At the r²SCAN+D3(BJ) level, NbSnS₂Se₂ (space group Cm, monoclinic) shows a cell volume per atom of 23 Å³ per atom.